First-principles data

ScCu4Cd (space group F-43m) (+2.4% biaxial strain in the (110) plane, other dimensions held) was studied in LDA, where its computed E<sub>gap</sub> equals 0.00 eV.
Within AM05, tetragonal CdAg<sub>2</sub>TiS<sub>4</sub> (space group I-4) is found to have a computed E<sub>gap</sub> of 0.98 eV.